Computed values

compound & space group & system & theory & remark & formation energy [eV] \\
\hline
Cu2Ga2S3Se & C2 & neutral Cu-on-Ga antisite, 32-atom cell, from the pure elements & DFT-PBE & doubtful: it includes the strain energy of another functional's geometry & 1.18 \\